VSrCsS4 [No. 11] by r2SCAN+rVV10 -> b-axis electron effective mass 1.2 m_e, electron effective mass along a 2.8 m_e, me* (⊥ ab) 8.2 m_e
ReH7C2O5 [P-1] by r2SCAN+rVV10 -> electron effective mass me* (13° off the b-axis) 5.0 m_e, effective electron mass at 24° to the a* axis 8.6 m_e, effective mass of electrons at an angle of 2° to the normal of the ab plane 49 m_e
AmBiO2Cl2 [No. 99] by r²SCAN -> effective mass of electrons in the (001) plane 1.5 m_e
C17H20F2N4O3S [No. 1] by r2SCAN+rVV10 -> electron effective mass me* (3° off the b-axis) 3.5 m_e, effective electron mass at 4° to the a* axis 6.1 m_e
KAg(SO4)2 [P-1] by r²SCAN -> electron effective mass me* at 29° to [1−11] 5.2 m_e, electron effective mass me* at 16° to [11−1] 18 m_e, electron effective mass me* at 24° to [1−1−1] 39 m_e
CSO3ClF3 [No. 14] by r2SCAN+rVV10 -> electron effective mass along [101] 0.74 m_e, electron effective mass along [10−1] 14 m_e
RbBiSeS [R3m] by r2SCAN+rVV10 -> effective mass of electrons in the (001) plane 0.17 m_e, electron effective mass me* along the c direction 1.7 m_e
AcO4N [No. 59] by r²SCAN -> b-axis electron effective mass 4.7 m_e, electron effective mass along a 6.4 m_e, electron effective mass me* along the c direction 20 m_e
TlRuO4Cl [C2/m] by r2SCAN+rVV10 -> electron effective mass me* at 27° to [101] 3.4 m_e, electron effective mass me* at 2° to [10−1] 4.2 m_e, b-axis electron effective mass 6.2 m_e
Bi2CaSr2 [No. 72] by r2SCAN+rVV10 -> electron effective mass me* along the c direction 0.12 m_e, electron effective mass along a 0.13 m_e, b-axis electron effective mass 0.28 m_e
Pb3Se2At2 [No. 12] by r2SCAN+rVV10 -> b-axis electron effective mass 0.19 m_e, electron effective mass me* at 3° to [101] 0.28 m_e, electron effective mass at 20° from the c axis 0.37 m_e
UIn3I2Cl6 [No. 12] by r2SCAN+U -> electron effective mass me* at 13° to [10−1] 0.29 m_e, b-axis electron effective mass 0.80 m_e, effective mass of electrons at an angle of 33° to the normal of the ab plane 12 m_e
PtNa2H8 [No. 12] by r²SCAN -> electron effective mass me* along the c direction 0.33 m_e, b-axis electron effective mass 0.35 m_e, electron effective mass m* parallel to the reciprocal axis a* 13 m_e
K3AgS2O8 [No. 164] by r²SCAN -> effective mass of electrons in the (001) plane 0.57 m_e, electron effective mass me* along the c direction 0.81 m_e
PdK2I2Br2 [No. 25] by r2SCAN+rVV10 -> b-axis electron effective mass 0.44 m_e, electron effective mass me* along the c direction 0.48 m_e, electron effective mass along a 4.8 m_e
Na2ZnTi3O8 [R3m] by r²SCAN -> effective mass of electrons in the (001) plane 1.5 m_e, electron effective mass me* along the c direction 10 m_e
C18H14N2O4 [No. 2] by r2SCAN+rVV10 -> electron effective mass me* at 7° to [1−11] 9.0 m_e, electron effective mass me* at 19° to [110] 21 m_e, electron effective mass me* at 9° to [011] 35 m_e
MnBiRbI6 [No. 149] by r2SCAN+U+rVV10 -> effective mass of electrons in the (001) plane 1.2 m_e, electron effective mass me* along the c direction 0.94 m_e
Rb5Fr3H8 [No. 166] by r2SCAN+rVV10 -> effective mass of electrons in the (001) plane 0.47 m_e, electron effective mass me* along the c direction 0.57 m_e
SrReO4F [C2/m] by r²SCAN -> electron effective mass me* at 14° to [10−1] 2.6 m_e, b-axis electron effective mass 3.0 m_e, electron effective mass me* at 4° to [101] 3.0 m_e
BeLa3SbS7 [No. 173] by r²SCAN -> effective mass of electrons in the (001) plane 2.7 m_e, electron effective mass me* along the c direction 1.8 m_e
RbHf2P3O12 [No. 167] by r²SCAN -> effective mass of electrons in the (001) plane 4.4 m_e, electron effective mass me* along the c direction 2.3 m_e
MnRbBr2F [No. 123] by r2SCAN+U+rVV10 -> effective mass of electrons in the (001) plane 0.32 m_e, electron effective mass me* along the c direction 0.60 m_e
TiHfRbN3 [No. 63] by r²SCAN -> electron effective mass along a 0.24 m_e, electron effective mass me* along the c direction 0.24 m_e, b-axis electron effective mass 16 m_e